According to HISS, Cu2Au6In in Immm (remark: doubtful: the cell and its end members may not have kept one structure) has an energy relative to the composition-weighted average of Cu8In and Au8In in their I4/mmm forms of -35.54 meV atom⁻¹.